First-principles data

At the ωB97M-V/SMD//B3LYP-D4 level, the first transition state in the aqueous cleavage of the Si-O bond of SiF3-OSi(CH3)3 (a cluster model of a silylated oxide or low-k film) by HF with H3O⁺ (3 further explicit waters, etchant at 1 mol/L, its parts already together, associative path; at this point: Si-F forms and H transfer) shows a WBI(Si–O_leaving) of 0.77, a charge of the central Si in Knizia's intrinsic atomic orbital scheme of 2.07 e, an intrinsic atomic orbital (IAO) charge of the departing oxygen of -1.00 e and a forming-bond Si–F Wiberg index of 0.20.
According to ωB97M-V without VV10//ωB97X-D3(BJ), gaseous InH(OMe)2 (name: hydridodimethoxoindium) (remark: not checked against measurements) has a static isotropic electronic polarizability α_iso of 10.4 Å^3.
According to HSE06 (relaxed in HSE06), an interstitial O2 molecule in amorphous In-Zn oxide (In:Zn = 1:3) (Fermi level at the conduction band minimum, against O2 gas) (remark: a learned potential made the glass; not checked against measurements, and a related check on crystals missed; without dispersion) has a standard deviation of the energy of formation at charge 0 across sites neighbouring voids of 0.45 eV, a standard deviation of the energy of formation at charge -1 across sites neighbouring voids of 0.32 eV and a standard deviation of the energy of formation at charge -2 across sites neighbouring voids of 0.21 eV.
According to optB88-vdW//rev-vdW-DF2, the bond-breaking step that turns adsorbed AlClI3 into adsorbed AlClI2 plus iodine adatom on Al/Sc-terminated Al3Sc(111) (remark: the same calculation in rev-vdW-DF2 missed its lab check; further bonds break past the saddle) has an activation barrier relative to the adsorbed reactant of 0.25 eV.
According to PBEsol Born charges, the cell's unreacted O-H bonds (6, held in place) around the step O-SiH3* + H2O → O-SiH2(OH)* + H2 (earlier: SiH3(NiPr2) binds at O-H and loses NiPr2 as HNiPr2) on Q³ α-cristobalite SiO2(101) surface (4.9 SiOH nm⁻²) (1.6 nm² surface cell) (remark: not checked against measurements; rough, from few k-points) has a combined infrared band strength of their stretches prior to the step, for polarisation normal to the surface of 37 km/mol.
At the dielectric-dependent r2SCAN hybrid on r2SCAN geometries level, Cu substituting for Si at the C-core basal-plane 90° Shockley partial in SiC (P63mc, #186) (4H polytype, Burgers vector 1/3⟨1-100⟩, line along ⟨11-20⟩, glide plane (0001), core structure: glide set, with the double-period reconstruction, one defect per 12.3 Å of line) (remark: the same calculation in r2SCAN missed its lab check in Si) shows a defect–dislocation interaction energy at defect charge q = -1, with attraction counted as positive of 1.59 eV.
According to LAK ΔSCF on r2SCAN geometries, an O atom (neighbours Ga at 1.82 Å (which has 4 O), Zn at 1.93 Å (4 O), In at 2.11 Å (5 O)) in amorphous InGaZnO4 (defect-free quenched configuration #4) (remark: not checked against measurements; a learned potential made the glass) has an O 1s BE shift vs. mean O BE of the defect-free film of -0.07 eV.
According to DFT-PBEsol, wurtzite AlN doped with 29.2% Sc on the cation sites (no applied stress, one quasirandom Al34Sc14N48 supercell, single-domain homogeneous reversal by way of the h-BN-type structure) (remark: not checked against measurements) has a polarization switching barrier of 70.9 meV per formula unit and an energy difference between the reversed and initial states at fixed dopant positions of 2.0 meV per formula unit.
According to LAK, the O_N substitution in the TiN(111)/amorphous HfO2/TiN(111) sandwich containing 5.2 extra O per nm² (at a depth of 3.6 Å into the electrode from interface 1, bonded to 6 Ti, 8.6×10¹³ cm⁻²) (remark: one site in one model) has a Bader charge on O of -1.47 e.
According to harmonic transition-state theory on RPBE//rev-vdW-DF2, the reaction Al(C2H5)* + H* → Al* + C2H6* on Al-terminated Al3Ta(110) has a 300 °C reverse rate constant per site at unit coverages, log10(k/s⁻¹) of -6.1.
According to r2SCAN+rVV10, isolated Sb atom on substrate-free 1T-SnS2 single layer with a cross-layer S vacancy pair on nearest-neighbour top and bottom sites (remark: not checked against measurements) has an energy barrier for passing through the monolayer from the landing site of 1.95 eV and a through-plane migration barrier across the sheet from the deepest site of 2.11 eV.
According to RPBE//r2SCAN+rVV10, the etch step HBr(g) → Br (on 3 In) + H (on 1 O) (HBr splitting its H-Br bond, starting over In and O) on clean In2O3(111) surface of the bixbyite phase (1.78 nm² supercell) (remark: not checked against measurements) has an E(product) − E(separated reactants) of -2.07 eV.
At the r2SCAN+rVV10 level, the reaction O(g) → O(surface) on initially clean Ru(10-10) after adsorption of 6.5 O atoms per nm² (0.92 nm² supercell) (remark: this method missed its lab check; r2SCAN+rVV10's magnetism here may be an artefact) shows an integral reaction energy at this coverage, averaged from zero coverage of -5.69 eV.
At the optB88-vdW//rev-vdW-DF2 level, the reaction Cu(dmap)* → Cu* + dmap* on Cu(111) (dmap: 1-dimethylamino-2-propoxide) (remark: the same calculation in rev-vdW-DF2 missed its lab check) shows an activation barrier relative to the adsorbed reactant of 0.57 eV.
At the scalar-relativistic Hartree-Fock level, an isolated pair of neutral Be and Cs atoms (lowest electronic state found, relative to the separate atoms) (remark: not checked against measurements) shows an E_int at R = 0.4 Å of 913.6 eV, an E_int at R = 0.45 Å of 686.9 eV, an E_int at R = 0.5 Å of 525.4 eV, an E_int at R = 0.6 Å of 316.3 eV, an E_int at R = 0.7 Å of 198.1 eV and an E_int at R = 0.8 Å of 130.6 eV.
At the optB88-vdW//r2SCAN+rVV10 level, MoO2Cl2 adsorbed on a full inhibitor layer of hexafluoroacetylacetone (enol) (bound by Hhfac → C5HO2F6* + ½ H2; 2.6 per nm²), less one molecule per cell, on Mo (110), bare (surface cell area 1.54 nm²) (remark: not checked against measurements) shows a molecular adsorption energy (negative if bound) of -3.37 eV.
At the a collision-limit estimate on PBE0-D3(BJ) level, the gas-phase reaction [InMe2Cl]2 → 2 InMe2Cl (remark: not checked against measurements) shows a log10 k∞ (s⁻¹), upper bound, 200 °C of 3.7, a log10 k∞ (s⁻¹), upper bound, 300 °C of 6.3 and a log10 k∞ (s⁻¹), upper bound, 400 °C of 8.0.
According to DFT (r2SCAN), an In atom (bonded to 6 O; 3.35 Å from the defect) at interstitial H (charge -1; as H on metal; nearest metals In at 1.8 Å, In at 1.9 Å, Ga at 3.1 Å, Ga at 3.3 Å and In at 3.3 Å) in non-crystalline In–Ga–Zn oxide with [In]:[Ga]:[Zn] = 10:1:1 (remark: such values missed their lab check, which had only other elements; a learned potential made the glass; usually not the lowest form at this charge; includes a lasting rearrangement of the glass; the sign means little, as η is near 1) has a nuclear quadrupole interaction constant C_Q(¹¹⁵In) of -142 MHz and an EFG tensor asymmetry of 0.91.
At the ωB97M-V/SMD//B3LYP-D4 level, the first transition state in the aqueous cleavage of the Si-O bond of Si(OSi(OH)3)2(OH)-OSi(OH)3 (a cluster model of SiO2) by HF (3 further explicit waters, etchant at 1 mol/L, associative path; at this point: Si-F forms and H transfer) shows a WBI(Si–O_leaving) of 0.69, a charge of the central Si in Knizia's intrinsic atomic orbital scheme of 1.93 e, an intrinsic atomic orbital (IAO) charge of the departing oxygen of -1.01 e and a forming-bond Si–F Wiberg index of 0.22.
According to rev-vdW-DF2, an ordered monolayer of the carboxylic acid C11H5F17O2 (R-COOH → RCOO* + H*, R = 1H,1H,2H,2H-perfluorodecyl, H* on a surface anion) on bare α-Al2O3(0001) (2.04 molecules per nm², 2 per cell) (remark: this kind of calculation missed its lab check; such changes were mostly too negative; a surface atom has sunk, which raises the work function, and another form may be as low) has a coating-induced vacuum level shift without band bending of 0.27 eV.
According to PBEsol ΔSCF on r2SCAN+rVV10 geometries, a C atom (in C5H16NSi, which has no bond to the surface; bonded to 3 H and Si; C-Si 1.85 Å; one of 2 alike) of reacted SiMe3(NMe2) (turned into C5H16NSi (with H from the slab, with no bond to the surface)) on hydroxylated anatase TiO2(001), with 4.7 terminal OH per nm² (coverage 0.78 per nm²) (remark: not checked against measurements; the real surface's full reconstruction is left out; other products may be lower) has a XPS chemical shift of C 1s with respect to C bonded to 3 H and one Si in gaseous (dimethylamino)trimethylsilane of 0.54 eV.
According to PBEsol at r2SCAN's lattice, the C_Si–Ni_i pair in Si (charge 0, Cs symmetry, local vibrational mode: the highest of 3 found about its light atoms) (remark: further local modes may be missing) has a vibrational wavenumber in the harmonic approximation using a cell with 64 sites and a single k point of 622 cm-1.
According to r2SCAN+rVV10, the reaction [C6H5S]* + Ru(tmm)(CO)3 → [C6H5S]Ru(tmm)(CO)2* + CO (Ru(tmm)(CO)3 = tricarbonyl(trimethylenemethane)ruthenium) at a full inhibitor layer of benzenethiol (bound by PhSH → C6H5S* + ½ H2; 2.8 per nm²), less one molecule per cell, on bare TiN(100) slab (surface cell area 1.78 nm²) (remark: an unconfirmed saddle) has a Bader charge of the reacting S atom at the transition state of -0.41 e, a Bader charge of the reacting Ru atom at the transition state of 0.85 e and a Bader charge of the reacting C atom at the transition state of 1.14 e.
According to PBE0-D3(BJ), the gas-phase reaction Al(CH3CH(CH2)CH3)3 → Al(CH3CH(CH2)CH3)2(CH3CHCH2) + CH3 (remark: not checked against measurements) has a molar reaction enthalpy at 298 K of 307.1 kJ mol⁻¹ and a ΔS_rxn (298 K, 1 bar) of 183 J/(mol K).